Calculated properties

PBEsol+DMFT gives Zr2MnIr2CoAl2 (space group P-4m2) a largest lasting moment of a d shell in the paramagnet of 0.756 μB, a largest instantaneous moment of a d shell of 1.994 μB and a mass enhancement of the quasiparticles of 1.749.

PBEsol+DMFT gives TaNi2P2 (space group P-3m1) a largest lasting moment of a d shell in the paramagnet of 0.053 μB, a largest instantaneous moment of a d shell of 0.980 μB and a mass enhancement of the quasiparticles of 1.157.

PBEsol+DMFT gives FeCo2Ni (space group I4/mmm) a largest lasting moment of a d shell in the paramagnet of 1.820 μB and a largest instantaneous moment of a d shell of 2.376 μB.

PBEsol+DMFT predicts that ScNb3C2P2 (space group P3m1) (uniaxial strain ε = +0.5% along [1-100]) has a largest lasting moment of a d shell in the paramagnet of 0.094 μB, a largest instantaneous moment of a d shell of 1.685 μB and a mass enhancement of the quasiparticles of 1.064.

PBEsol+DMFT predicts that CoAg (space group R-3m) (external pressure of 2 GPa) has a largest lasting moment of a d shell in the paramagnet of 1.427 μB, a largest instantaneous moment of a d shell of 1.796 μB and a mass enhancement of the quasiparticles of 5.245.

PBEsol+DMFT predicts that Ti2ZrMoSe8 (space group C2/m) (-1.5% (100) biaxial strain) has a largest lasting moment of a d shell in the paramagnet of 0.973 μB and a largest instantaneous moment of a d shell of 2.018 μB.

PBEsol+DMFT gives NiPd8In5 (space group Amm2) a largest lasting moment of a d shell in the paramagnet of 0.358 μB, a largest instantaneous moment of a d shell of 1.018 μB and a mass enhancement of the quasiparticles of 1.410.

PBEsol+DMFT gives Cr2Rh3Cu (space group P4/mmm) a largest lasting moment of a d shell in the paramagnet of 0.645 μB, a largest instantaneous moment of a d shell of 2.198 μB and a mass enhancement of the quasiparticles of 1.430.

PBEsol+DMFT gives RuZr2N (space group Immm) a largest lasting moment of a d shell in the paramagnet of 0.133 μB, a largest instantaneous moment of a d shell of 1.530 μB and a mass enhancement of the quasiparticles of 1.077.

PBEsol+DMFT gives TiSi (space group Cmmm) a largest lasting moment of a d shell in the paramagnet of 0.099 μB, a largest instantaneous moment of a d shell of 1.616 μB and a mass enhancement of the quasiparticles of 1.134.

PBEsol+DMFT gives AgNi2Sn4 (space group R-3m) a largest lasting moment of a d shell in the paramagnet of 0.034 μB, a largest instantaneous moment of a d shell of 0.950 μB and a mass enhancement of the quasiparticles of 1.109.

PBEsol+DMFT gives NbCo2 (space group P63/mmc) (-0.5% uniaxial strain along [0001]) a largest lasting moment of a d shell in the paramagnet of 0.325 μB, a largest instantaneous moment of a d shell of 1.753 μB and a mass enhancement of the quasiparticles of 1.420.

PBEsol+DMFT gives BaMoH6 (space group R-3m) a largest lasting moment of a d shell in the paramagnet of 2.456 μB and a largest instantaneous moment of a d shell of 2.797 μB.

PBEsol+DMFT gives MnGaGe (space group P4/nmm) (-1% (001) biaxial strain) a largest lasting moment of a d shell in the paramagnet of 1.861 μB and a largest instantaneous moment of a d shell of 2.534 μB.

PBEsol+DMFT predicts that NiPO4 (space group I4_1md) has a largest lasting moment of a d shell in the paramagnet of 0.888 μB and a largest instantaneous moment of a d shell of 1.365 μB.

PBEsol+DMFT gives FeWO4 (space group P-1) (fixed CuWO4 cell) a largest lasting moment of a d shell in the paramagnet of 3.801 μB and a largest instantaneous moment of a d shell of 3.832 μB.

PBEsol+DMFT predicts that V2MoCrN4 (space group P-6m2) has a largest lasting moment of a d shell in the paramagnet of 0.305 μB, a largest instantaneous moment of a d shell of 1.923 μB and a mass enhancement of the quasiparticles of 1.353.

PBEsol+DMFT predicts that Ta2Ag9Ni (space group I4/mmm) (I4/mmm order with 67% unlike pairs) has a largest lasting moment of a d shell in the paramagnet of 0.551 μB, a largest instantaneous moment of a d shell of 1.021 μB and a mass enhancement of the quasiparticles of 1.101.

PBEsol+DMFT predicts that Ti2Co (space group I4/mmm) (uniaxial strain ε = -1.2% along [110]) has a largest lasting moment of a d shell in the paramagnet of 0.284 μB, a largest instantaneous moment of a d shell of 1.650 μB and a mass enhancement of the quasiparticles of 1.383.

PBEsol+DMFT gives NbCrMo2C2N2 (space group P-3m1) a largest lasting moment of a d shell in the paramagnet of 0.147 μB, a largest instantaneous moment of a d shell of 1.912 μB and a mass enhancement of the quasiparticles of 1.159.

PBEsol+DMFT predicts that C12H12CrO6 (space group R3) has a largest lasting moment of a d shell in the paramagnet of 0.000 μB and a largest instantaneous moment of a d shell of 1.673 μB.

PBEsol+DMFT gives Ni5GaP (space group P4/mmm) (-1.6% (100) biaxial strain) a largest lasting moment of a d shell in the paramagnet of 0.030 μB, a largest instantaneous moment of a d shell of 0.991 μB and a mass enhancement of the quasiparticles of 1.318.

PBEsol+DMFT predicts that MoMn2Al5 (space group I4/mmm) has a largest lasting moment of a d shell in the paramagnet of 2.295 μB and a largest instantaneous moment of a d shell of 2.789 μB.

PBEsol+DMFT predicts that KCrF2Cl2 (space group P4/mmm) (fixed KTiF2Cl2 cell) has a largest lasting moment of a d shell in the paramagnet of 2.985 μB and a largest instantaneous moment of a d shell of 3.088 μB.